First-principles data

r2SCAN+rVV10 run on a free-standing (001) film of 5 cation layers cut from brookite (Pbca) TiO2, indexed on a 9.2 × 5.4 × 5.1 Å cell, bare (remark: not checked against measurements) finished: surface stress fxx (x along the 5.44 Å cell edge, tensile > 0) = -0.93 N/m, tension-positive surface stress at right angles to the cell's 5.44 Å side = -1.35 N/m, surface shear stress magnitude along the 5.44 Å cell vector = 0.01 N/m